Simulation summary

Formula; Symmetry; Case; Functional; Remark; Result
Si(001) with an overlayer of SiO₂ (model 3); -; "Si atom (bonded to 1 O at 1.64 Å and 3 Si at 2.32 to 2.35 Å; 3.0 Å from the defect's centre; 2.4 Å into the Si from the interface) at a regular Si-Si bond with added H (charge 0; spin moment 1 μB; 0.5 Å into the Si from the interface) in a stack"; r2SCAN ΔSCF on HSE06 geometries; "atoms' shifts narrowly missed their lab check; one small model of the interface; the mean of any spin-split line; the passivant doesn't stay bonded at the defect; the named bond stays whole, and another breaks; the frozen core made Si's shifts 12% too large in test molecules"; Si 2p CLS vs. the same atom with the defect absent 0.03 eV
SiO₂ on Si₀.₇₅Ge₀.₂₅(001) pseudomorphic to Si; -; "Si atom (bonded to 1 O at 1.68 Å and 2 Si at 2.37 to 2.41 Å; 1.4 Å from the defect's centre; 0.6 Å into the Si0.75Ge0.25 from the interface) at an O vacancy (charge 0; 0.2 Å into the Si0.75Ge0.25 from the interface) in a stack"; HSE06 ΔSCF; "atoms' shifts narrowly missed their lab check; one small model of the interface; the alloy is an ordered stand-in; the frozen core made Si's shifts 12% too large in test molecules"; Si 2p CLS vs. the same atom with the defect absent -0.67 eV
SiO2 on the polar faces of 4H-SiC; -; "Si atom (bonded to 2 O at 1.65 to 1.66 Å and 1 C at 1.89 Å; 1.5 Å from the defect's centre; 1.1 Å into the amorphous SiO2 from the interface at the C face (000-1) of 4H-SiC) at an O vacancy (charge 0; 1.7 Å into the amorphous SiO2 from the interface at the C face (000-1) of 4H-SiC) in a stack"; r2SCAN ΔSCF on HSE06 geometries; "atoms' shifts narrowly missed their lab check; one small model of the interface; the frozen core made Si's shifts 12% too large in test molecules; includes this model's interface dipole"; Si 2p core-level shift (CLS) referenced to the average binding energy inside the 4H-SiC with the defect absent 0.91 eV
Si; -; substitutional indium paired with substitutional aluminum (In_Si–Al_Si), charge 0, atom: Si with 3 Si at 2.34 to 2.37 Å and 1 Al at 2.39 Å, 2.4 Å from the defect; HSE06 ΔSCF on r2SCAN geometries; "such values missed their lab check; one k-point can split like atoms by about 0.3 eV; the frozen core may make Si's shifts 10 to 20% too large"; change in silicon 2p binding energy from its perfect-crystal value -0.39 eV
beta-Si3N4; P63/m; interstitial C, charge +2, atom: Si with 4 N at 1.70 to 1.96 Å and 1 C at 2.04 Å, 2.0 Å from the defect; HSE06 ΔSCF on r2SCAN geometries; "such values missed their lab check; the frozen core may make Si's shifts 10 to 20% too large"; change in silicon 2p binding energy from its perfect-crystal value 1.50 eV
SiO₂-on-Si₃N₄ structure; -; "Si atom (bonded to 4 N at 1.66 to 1.76 Å; 6.0 Å into the amorphous Si3N4 from the interface) in a stack"; PBEsol ΔSCF on HSE06 geometries; "atoms' shifts narrowly missed their lab check; one small model of the interface; the frozen core made Si's shifts 12% too large in test molecules"; "Si 2p BE shift (reference: mean peak position inside the amorphous Si₃N₄ film) 0.01 eV; initial-state shift ΔE_B of the Si 2p level relative to its mean in the interior of the amorphous Si₃N₄ -0.03 eV; Si 2p binding-energy shift due to final-state effects (reference: average line inside the amorphous Si₃N₄ film) 0.04 eV"
HfO₂/SiO₂/Si₀.₇₅Ge₀.₂₅(001) (channel strained to Si); -; "Si atom (bonded to 3 Si at 2.36 to 2.38 Å and 1 Ge at 2.43 Å; 5.6 Å from the defect's centre; 1.8 Å into the Si0.75Ge0.25 from the Si0.75Ge0.25/SiO2 interface at the channel's upper face) at interstitial H (charge -1; 1.4 Å into the amorphous SiO2 from the Si0.75Ge0.25/SiO2 interface at the channel's upper face) in a stack"; HSE06 ΔSCF; "atoms' shifts narrowly missed their lab check; one small model of the interface; the alloy is an ordered stand-in; the frozen core made Si's shifts 12% too large in test molecules"; Si 2p CLS vs. the same atom with the defect absent -0.30 eV
4H-SiC; -; hydrogen in an interstitial position paired with a silicon antisite on the carbon site (Hᵢ–Si_C), 4H polytype, charge +1, on the C site with 4 Si at 1.89 Å, atom: Si with 4 C at 1.88 to 1.91 Å, 2.6 Å from the defect; r2SCAN ΔSCF; "such values missed their lab check; the frozen core may make Si's shifts 10 to 20% too large"; "Si 2p BE shift referenced to the same crystallographic site in the pristine host 0.53 eV; Si 2p core-level shift with respect to the site-averaged pristine bulk value 0.52 eV; Si 2p BE shift due to initial-state effects, relative to the same lattice site in the pristine bulk 0.57 eV; final-state term of the Si 2p CLS (referenced to the equivalent site in the defect-free bulk) -0.04 eV"
HfO2/SiO2 on Si(001); -; "Si atom (bonded to 1 H at 1.49 Å, 2 O at 1.62 to 1.63 Å and 1 Si at 2.37 Å; bonded to the added H; 0.1 Å into the Si from the Si/SiO2 interface at the channel's upper face) at interstitial H (charge 0; spin moment 1 μB; 0.2 Å into the Si from the Si/SiO2 interface at the channel's upper face) in a stack"; HSE06 ΔSCF; "atoms' shifts narrowly missed their lab check; one small model of the interface; the mean of any spin-split line; the frozen core made Si's shifts 12% too large in test molecules"; Si 2p core-level shift relative to the mean binding energy inside defect-free Si 2.02 eV